Calculated properties

formula & space group & case & method & remark & result \\
\hline
MoAl$_5$ & #182 & Ag at the Mo position (AgMo), site fraction 1/6 & r2SCAN meta-GGA & - & a-axis lattice constant 4.873 Å; unit cell dimension c 8.936 Å; average nearest-neighbor distance at the 12-coordinate dopant site 2.833 Å; per-atom volume change ΔV/V$_0$ 1.187 % \\
In$_2$Ga$_2$Se$_3$Te & #6 & freestanding sheet, number of layers: 3 & PBEsol+D3(BJ) & doubtful & EA 4.91 eV \\
AgGaAl$_5$ & #123 & - & WC & - & N(E) within ~0.4 eV of E$_F$ 0.382 states/eV per atom \\
InAl$_2$P$_2$Sb & #8 & Se at the P position (SeP) (next to 2 Al and 2 In), dopant: Se, 8.33% & HSE06 hybrid DFT & - & calculated max. energy gap near E$_F$ 1.624 eV; calculated highest occupied to lowest unoccupied eigenvalue gap 0.000 eV \\
Ta$_4$CoAl & #124 & neutral Ta vacancy (VTa), 24 atoms per supercell, pure elements as reference & r2SCAN meta-GGA & - & energy of formation 3.72 eV \\
Mo$_3$VSe$_8$ & #187 & neutral Mo vacancy (Vac$_\text{Mo}$) (site 1 of 2), 36-atom supercell & r2SCAN+rVV10 & - & average outward movement of the atoms coordinating the defect site 0.003 Å; maximum host-atom displacement 0.054 Å \\
Mg$_4$AgIn$_5$ & - & film with its surfaces parallel to the (110) planes, approximately 9 Å thick, with Sn on the outermost In sites & r2SCAN meta-GGA & - & workfunction 3.96 eV \\
Sc$_2$CuGa$_3$ & #156 & (11$\bar{2}$0) surface plane, thickness t = 8.4 Å & r2SCAN meta-GGA & - & surface energy per unit area 1.60 J/m² \\
SnSi3C2Ge2 & Fmm2 & (110) surface, 12.3 Å film & HSE06 hybrid DFT & - & ionization energy 4.98 eV \\
cubic antiperovskite Rb$_3$AuO & - & Cl at the O position (ClO), site fraction 1/7 & HSE06 hybrid DFT & - & ΔE$_{sub}$ -1.32 eV \\
HfNi2B2 & I4/mmm & neutral B-on-Ni antisite, 25-atom cell, from the pure elements & r2SCAN meta-GGA & - & energy of formation 1.24 eV \\
CaScCuSe$_3$ & #63 & Ni at the Cu position (NiCu), site fraction 1/6 & HSE06 hybrid DFT & doubtful: the cell isn't fully relaxed & calculated max. energy gap near E$_F$ 1.429 eV; calculated highest occupied to lowest unoccupied eigenvalue gap 1.429 eV; total magnetic moment per cell 1 μ_B; largest local spin magnetic moment μ$_{spin}$ 0.937 μ_B \\